Calculated properties

Formula  Symmetry  experimental value  Theory  Formation energy per atom [eV atom⁻¹]
MgCrP4O12  C2/c  -  r2SCAN+U  -2.51
CaHf2TeO8  Cmmm  -  DFT-r2SCAN  -2.82
ZrMnO$_3$  No. 148  -  r2SCAN+U  -3.05
GaAgCaF$_6$  No. 163  -  DFT-r2SCAN  -2.93
SnPdRh  No. 62  -  DFT-r2SCAN  -0.46
Pd7AuSb2  I4/mmm  -  DFT-r2SCAN  -0.29
Ba3(CN2)2  Immm  -  DFT-r2SCAN  -0.80
Ag$_3$CuBa$_2$Sb$_4$  No. 115  -  r2SCAN+rVV10  -0.55
Rh$_3$Ba$_2$  No. 64  -  DFT-r2SCAN  -0.20
Li$_3$SnSiO$_7$B  No. 11  -  DFT-r2SCAN  -2.41
CuPt$_2$Ni  No. 123  -  DFT-r2SCAN  -0.13
Li2MgGeS4  Pmn21  -  DFT-r2SCAN  -1.20
Ni$_9$Cr$_2$V  No. 123  -  DFT-r2SCAN  -0.06
PtRhRu$_2$  No. 99  -  DFT-r2SCAN  0.00
MgSO4·4H2O  P21/c  formation enthalpy = -596.7 kcal/mol for MgSO4(H2O)4 (298 K)  r2SCAN+rVV10  -1.46
PdAg4Au5  P-1  -  DFT-r2SCAN  -0.08